Computed values

| crystal | case | method | remark | core-level Ru 3d5/2 binding energy (from the Fermi level, calibrated to one measured line) [eV] | core-level Ru 3d5/2 binding-energy shift (relative to the substrate's own line) [eV] |
|---|---|---|---|---|---|
| (2×2)-O_hcp/Ru(0001) at θ_O = 0.25 | surface Ru atom (bonded to H and 9 Ru; 1.2 Å below the adsorbate-free surface's top heavy atom; one of 2 alike) beside intact adsorbed Hf(MeCp)2Me(OMe), adsorbate coverage of 0.57 per nm² | PBEsol ΔSCF on r2SCAN+rVV10 geometries | its lab check passed, but had no case like this; at best metastable, as a reacted form is lower | 279.58 | -0.42 |